First-principles data

r²SCAN predicts that orthorhombic AcB2P2O2N5 (No. 31) has a magnetic moment of 0.0 μB/atom.

r²SCAN+rVV10 predicts that orthorhombic KCaP (No. 62) has a magnetic moment of 0.0 μB/atom.